Calculated properties

[PET-OMAD-S+D3(BJ) (machine-learned potential)] Ga3TeSe2 [Cm], -0.5% biaxial strain in the (001) plane: ΔE vs. the undeformed cell = 0.300 meV per atom, average in-plane stress (tensile positive) = -0.392 GPa
[optB88-vdW] monoclinic Al2AgO3Br [Cm], same cell size and shape as AgAl2O3I: theoretical band gap = 0.8 eV
[PBEsol] tetragonal IrBa2O4 [I4/mmm], biaxially strained by +1% in the (110) plane, cell otherwise fixed: softest optical mode frequency at q = 0 (negative if unstable) = 89.41 1/cm
[PBEsol] Ga4NP2Sb [P3m1], +2% uniaxial strain along [1-100]: electronic density of states near the Fermi level (within about 0.2 eV) = 0.128 states/eV per atom, ΔE vs. the undeformed cell = 1.390 meV per atom, uniaxial stress (tension positive) = 1.271 GPa
[PBEsol] tetragonal GaCu8 [I4/mmm]: mean atomic volume = 12 Å3/atom
[PBEsol] tetragonal Ru3MnV2 [P4/mmm] (remark: not the ground state): a = 2.988 Å, lattice constant c = 8.838 Å, crystallographic density D_x = 9.683 g/cc, mean distance to the closest neighbouring atom = 2.548 Å, average distance from Ru to its 14 nearest neighbors = 2.746 Å
[HSE06] tetragonal TiZr2C3 [I4/mmm] (remark: doubtful: it includes the strain energy of another functional's geometry): ΔH_f = -0.9 eV atom⁻¹
[r²SCAN-L] trigonal ordered In0.5Sc1.5NAs [P3m1]: mean atomic volume = 21 Å3/atom